Calculated properties

Within DFT-PBE, Cd substituting for In in InGaAlP3 (P3m1) (1 in 4) (remark: doubtful: the moment doesn't fit the electron count, so bands are partly filled on this k-mesh) is found to have a total magnetization of the cell of 0.552 μB and a largest on-site spin moment of 0.068 μB.
Sn substituting for Sc (site 1 of 3) in YSc3O6 (R3) (1 in 12) was studied in DFT-PBEsol (remark: doubtful), where its total magnetization of the cell equals 0.413 μB and its largest on-site spin moment equals 0.132 μB.
The point defect Va_K (q = 0) in cubic Cl₄CsK₃ (Pm3̄m) (periodic cell with 32 atoms) was studied in DFT-PBE, where its total magnetization of the cell equals 1 μB and its largest on-site spin moment equals 0.095 μB.
Within DFT-PBE, the point defect Ga_Sn in α-PbO2-type O₂Sn (Pbcn) (1 of 8 replaced) is found to have a total magnetization of the cell of 1 μB and a largest on-site spin moment of 0.282 μB.